Calculated properties

| compound | space group | system | experimental value | functional | remark | result |
|---|---|---|---|---|---|---|
| Li2MnCl4 | C2/m | - | - | DFT (r2SCAN) | - | net magnetic moment μ 0.00 Bohr magnetons per atom |
| CuRe₂Ti₄ | #107 | - | - | DFT (r2SCAN) | - | crystal density 9.86 g/cc; E_coh 5.67 eV per atom; electronic DOS g(EF) 0.86 per eV per atom |
| Cs₃F₂O₆TlV₂ | #8 | spin-unpolarized | - | r²SCAN+rVV10 | - | E_f -2.53 eV per atom |
| (HNO3)2(Cl2) | P21/c | - | - | r²SCAN+D4 | - | E_f -0.41 eV per atom |
| CdFeMgO₄ | #15 | - | - | r²SCAN+U | - | highest magnetic moment on any atom 3.32 Bohr magnetons; μ0M 0.00 T; energy by which FM order is favored over the best competing order -31 meV per magnetic atom |
| AlC₃Cr₂V₂ | #194 | - | - | DFT (r2SCAN) | - | highest magnetic moment on any atom 1.46 Bohr magnetons; μ0M 0.00 T; magnitude of the spin polarisation of the Fermi-level density of states 0.0 %; energy by which FM order is favored over the best competing order -24 meV per magnetic atom |
| Br₅Cs₂SrTl | #36 | - | - | DFT (r2SCAN) | - | crystal density 4.16 g/cc; E_hull (compound itself excluded from the hull) 27 meV/atom; E_coh 3.24 eV per atom |
| lithium indium selenide | #166 | - | LiInSe2 (Pna21): band gap 2.86 eV | r²SCAN+rVV10 | - | theoretical smallest direct band-gap energy Eg,dir 1.49 eV |
| manganese sesquioxide | #148 | transition: Néel | Mn2O3 (phase not stated): Curie-Weiss temperature -188 K | PBE force theorem | - | Curie-Weiss temperature ΘCW from force-theorem exchange parameters -811 K |
| Br₅Cs₃Sr | #15 | - | - | r²SCAN+rVV10 | - | mean atomic volume 42.0 Å³ per atom |
| F₄HoRb | #191 | - | - | r²SCAN+rVV10 | 4f moments left out | net magnetic moment μ 0.00 Bohr magnetons per atom |
| Sc2O3 | Immm | - | Sc2O3 (Ia-3): formation enthalpy -1906.7 kJ/mol (298 K) | DFT (PBE) | - | E_f -3.48 eV per atom |